| formula | case | theory | remark | infrared intensity per cell for polarization perpendicular to the surface [km/mol] |
|---|---|---|---|---|
| α-cristobalite SiO2(101) with 4.9 single silanols per nm² | band of the O-H stretch of OH bonded to Si (one mode per cell) at the reacting site before the step Hf-O-H* + ZrCl4 → Hf-O-ZrCl3* + HCl (earlier: HfCl4 binds at O-H and loses Cl as HCl, then H2O replaces the grafted group's Cl with OH, releasing HCl (three times)), 1.6 nm² cell | r²SCAN+rVV10 | not checked against measurements | 7.2 |